First-principles data

double perovskite La2ZnRhO6, (010) facet by r2SCAN -> surface energy 1.31 J/m²
Al2 Ni5 Zn1 in Pbam, (010) facet, spin-unpolarized by r²SCAN+rVV10 -> surface energy 2.53 J/m²
Li3 P2 Tb1 in P-3m1, (0001) facet by r2SCAN -> surface energy 0.64 J/m²
La4Se7S in P1, (001) surface by r2SCAN -> surface energy 0.52 J/m²
Co2 Ge3 O8 in Pmn2_1, (102) facet by r2SCAN (remark: may be polar) -> surface energy 1.23 J/m²
O12 Ra4 Ti1 Zr3 in P4/mmm, (001) facet by r2SCAN -> surface energy 1.00 J/m²
In2Ti5N3 in R-3m, (01-18) surface by r2SCAN -> surface energy 1.67 J/m²
La2 O4 Pt1 in I4/mmm, (103) facet by r2SCAN -> surface energy 0.92 J/m²
Al5 Nb1 Ni2 in I4/mmm, (116) facet, spin-unpolarized by r²SCAN+rVV10 -> surface energy 1.96 J/m²
tungstic oxide in P4/nmm, (101) facet by r2SCAN -> surface energy 0.46 J/m²
Cu1 Pt2 in Pnma, (210) facet by r2SCAN -> surface energy 1.73 J/m²
chalcopyrite-type zinc tin antimonide, (211) facet by r²SCAN+rVV10 -> surface energy 0.67 J/m²